gaseous SiCl3(NH2)⁻, doublet, anion of: aminotrichlorosilane by ωB97X-D3(BJ) -> highest Hirshfeld spin population on one Cl atom 0.17, Hirshfeld spin population on the amido ligand 0.03
gaseous TaCl4(OPh)⁺, doublet, cation of: tetrachloro(phenoxo)tantalum by ωB97X-D3(BJ) -> highest Hirshfeld spin population on one Cl atom 0.01, Hirshfeld spin population on the phenoxo ligand 0.97
gaseous TiCl4(SMe2)⁻, doublet, anion of: tetrachloro(dimethyl sulfide)titanium by ωB97X-D3(BJ) -> highest Hirshfeld spin population on one Cl atom 0.03, Hirshfeld spin population on the dimethyl sulfide ligand 0.01
gaseous SnCl3(OMe)⁻, doublet, anion of: trichloro(methoxo)tin by ωB97X-D3(BJ) -> highest Hirshfeld spin population on one Cl atom 0.21, Hirshfeld spin population on the methoxo ligand 0.04
gaseous ZrCl4(OH2)⁺, doublet, cation of: aquatetrachlorozirconium by ωB97X-D3(BJ) -> highest Hirshfeld spin population on one Cl atom 0.52, Hirshfeld spin population on the aqua ligand 0.0
gaseous GeCl3(OEt)⁻, doublet, anion of: trichloro(ethoxy)germane by ωB97X-D3(BJ) -> highest Hirshfeld spin population on one Cl atom 0.23, Hirshfeld spin population on the ethoxo ligand 0.04
gaseous AsCl2(NCO)⁻, doublet, anion of: dichloro(isocyanato)arsine by ωB97X-D3(BJ) -> highest Hirshfeld spin population on one Cl atom 0.06, Hirshfeld spin population on the isocyanato ligand 0.11
gaseous NbCl5(OH2)⁺, doublet, cation of: aquapentachloroniobium by ωB97X-D3(BJ) -> highest Hirshfeld spin population on one Cl atom 0.53, Hirshfeld spin population on the aqua ligand 0.0
gaseous SnCl2(NEt2), name: dichloro(diethylamido)tin by ωB97X-D3(BJ) -> highest Hirshfeld spin population on one Cl atom 0.03, Hirshfeld spin population on the diethylamido ligand 0.96
gaseous AlCl2(NH2)⁻, doublet, anion of: amidodichloroaluminium by ωB97X-D3(BJ) -> highest Hirshfeld spin population on one Cl atom 0.09, Hirshfeld spin population on the amido ligand 0.07
gaseous MoFCl3⁺, doublet, cation of: trichlorofluoromolybdenum by ωB97X-D3(BJ) -> highest Hirshfeld spin population on one Cl atom 0.09
gaseous TaCl5(OH2)⁺, doublet, cation of: aquapentachlorotantalum by ωB97X-D3(BJ) -> highest Hirshfeld spin population on one Cl atom 0.53, Hirshfeld spin population on the aqua ligand 0.0
gaseous TiCl3(OEt)⁺, doublet, cation of: trichloro(ethoxo)titanium by ωB97X-D3(BJ) (remark: the ion is at best metastable) -> highest Hirshfeld spin population on one Cl atom 0.03, Hirshfeld spin population on the ethoxo ligand 0.94
gaseous HfCl4(py)⁻, doublet, anion of: tetrachloro(pyridine)hafnium by ωB97X-D3(BJ) -> highest Hirshfeld spin population on one Cl atom 0.01, Hirshfeld spin population on the pyridine ligand 0.88
gaseous TaCl5(CO)⁺, doublet, cation of: carbonylpentachlorotantalum by ωB97X-D3(BJ) -> highest Hirshfeld spin population on one Cl atom 0.50, Hirshfeld spin population on the carbonyl ligand 0.00
gaseous MoCl5(NHMe2)⁻, triplet, anion of: pentachloro(dimethylamine)molybdenum by ωB97X-D3(BJ) -> highest Hirshfeld spin population on one Cl atom 0.10, Hirshfeld spin population on the dimethylamine ligand 0.02
gaseous GaCl2(OSiMe3)⁻, doublet, anion of: dichloro(trimethylsiloxo)gallium by ωB97X-D3(BJ) -> highest Hirshfeld spin population on one Cl atom 0.11, Hirshfeld spin population on the trimethylsiloxo ligand 0.07
gaseous MoCl5(NH2)⁻, doublet, anion of: amidopentachloromolybdenum by ωB97X-D3(BJ) -> highest Hirshfeld spin population on one Cl atom 0.08, Hirshfeld spin population on the amido ligand -0.03
gaseous BCl2(OH)⁺, doublet, cation of: dichloro(hydroxy)borane by ωB97X-D3(BJ) -> highest Hirshfeld spin population on one Cl atom 0.53, Hirshfeld spin population on the hydroxo ligand 0.00
gaseous InCl2(Me-amd)⁻, doublet, anion of: dichloro(N,N'-dimethylacetamidinato)indium by ωB97X-D3(BJ) -> highest Hirshfeld spin population on one Cl atom 0.12, Hirshfeld spin population on the N,N'-dimethylacetamidinato ligand 0.13
gaseous TiCl4(OMe2)⁺, doublet, cation of: tetrachloro(dimethyl ether)titanium by ωB97X-D3(BJ) -> highest Hirshfeld spin population on one Cl atom 0.54, Hirshfeld spin population on the dimethyl ether ligand 0.00
gaseous MoCl4I⁻, triplet, anion of: tetrachloroiodomolybdenum by ωB97X-D3(BJ) -> highest Hirshfeld spin population on one Cl atom 0.11, Hirshfeld spin population on the I atom 0.09
gaseous TaCl5(NHMe2)⁻, doublet, anion of: pentachloro(dimethylamine)tantalum by ωB97X-D3(BJ) -> highest Hirshfeld spin population on one Cl atom 0.06, Hirshfeld spin population on the dimethylamine ligand 0.03
gaseous ZrCl4(PMe3)⁻, doublet, anion of: tetrachloro(trimethylphosphine)zirconium by ωB97X-D3(BJ) -> highest Hirshfeld spin population on one Cl atom 0.06, Hirshfeld spin population on the trimethylphosphine ligand 0.08
gaseous YCl2I⁺, doublet, cation of: dichloroiodoyttrium by ωB97X-D3(BJ) -> highest Hirshfeld spin population on one Cl atom 0.21, Hirshfeld spin population on the I atom 0.78
gaseous TaCl4Br⁺, doublet, cation of: bromotetrachlorotantalum by ωB97X-D3(BJ) -> highest Hirshfeld spin population on one Cl atom 0.32, Hirshfeld spin population on the Br atom 0.67
gaseous GeCl3(NHtBu)⁻, doublet, anion of: (tert-butylamino)trichlorogermane by ωB97X-D3(BJ) -> highest Hirshfeld spin population on one Cl atom 0.21, Hirshfeld spin population on the tert-butylamido ligand 0.05
gaseous LaCl3(SMe2)⁺, doublet, cation of: trichloro(dimethyl sulfide)lanthanum by ωB97X-D3(BJ) -> highest Hirshfeld spin population on one Cl atom 0.26, Hirshfeld spin population on the dimethyl sulfide ligand 0.73
gaseous TaCl5(NCMe)⁺, doublet, cation of: (acetonitrile)pentachlorotantalum by ωB97X-D3(BJ) -> highest Hirshfeld spin population on one Cl atom 0.50, Hirshfeld spin population on the acetonitrile ligand 0.00
gaseous SiCl2(OSiH3), name: dichloro(siloxo)silicon by ωB97X-D3(BJ) -> highest Hirshfeld spin population on one Cl atom 0.12, Hirshfeld spin population on the siloxo ligand 0.08
gaseous LaCl3(OH2)⁺, doublet, cation of: aquatrichlorolanthanum by ωB97X-D3(BJ) -> highest Hirshfeld spin population on one Cl atom 0.49, Hirshfeld spin population on the aqua ligand 0.0
gaseous TaCl4(OAc)⁻, doublet, anion of: (acetato)tetrachlorotantalum by ωB97X-D3(BJ) -> highest Hirshfeld spin population on one Cl atom 0.06, Hirshfeld spin population on the acetato ligand 0.06